Simulation summary

Compound	Space group	Theory	Remark	Result
RbKAuAs	No. 11	SG4	doubtful	m_h* (harmonic average over directions) 1.544 m₀
MgZn5CdSe7	No. 8	LDA	-	m_h* (harmonic average over directions) 0.312 m₀
SrYAgSe3	No. 63	PBEsol	-	m_h* (harmonic average over directions) 0.363 m₀; Voigt–Reuss–Hill shear modulus 15.86 GPa; Young's modulus E in the Hill approximation 43.07 GPa; Poisson's ratio (Hill) 0.358; longitudinal sound velocity v_l (polycrystalline) 3.495 km/s
Cd2HgSTe2	No. 8	r²SCAN	-	m_h* (harmonic average over directions) 0.141 m₀
PbLaZnNbO6	R3	PBEsol	-	m_h* (harmonic average over directions) 2.191 m₀; Voigt–Reuss–Hill shear modulus 46.77 GPa; Young's modulus E in the Hill approximation 124.2 GPa; Poisson's ratio (Hill) 0.328; longitudinal sound velocity v_l (polycrystalline) 4.856 km/s
Cd4HgS2Se3	R3m	r2SCAN+rVV10	-	m_h* (harmonic average over directions) 0.195 m₀
Sn2TaSb3O12	No. 1	PBEsol	-	m_h* (harmonic average over directions) 1.525 m₀; Voigt–Reuss–Hill shear modulus 66.11 GPa; Young's modulus E in the Hill approximation 163.9 GPa; highest zone-center phonon frequency of the computed cell 869.3 cm⁻¹; SnSb2O6–SnTa2O6 mixing energy (C2/c endmembers as reference) -11.44 meV per atom; Poisson's ratio (Hill) 0.239
KNaZrCl6	I-4	AM05	doubtful	m_h* (harmonic average over directions) 3.128 m₀